Ca2Cu4AuAs3 (space group P-4m2, No. 115); r2SCAN; electric field gradient V_zz at Ca 0.85 ×10²¹ V/m²; asymmetry parameter of the electric field gradient at Ca 0.87; magnitude of the Ca quadrupole coupling constant 0.835 MHz; highest pure quadrupole resonance frequency of calcium 0.164 MHz
Cs2Rb2IrO4 (space group C2/m, No. 12); r2SCAN; elastic constant C11 45.6 GPa; elastic constant C12 22.5 GPa; elastic constant C13 15.8 GPa; elastic constant C22 72.4 GPa; elastic constant C23 12.6 GPa; elastic constant C33 54.9 GPa